Li$_2$TaNbO$_6$ (P4/m, #83)
functional: r²SCAN
mean atomic volume: 11.3 A^3/atom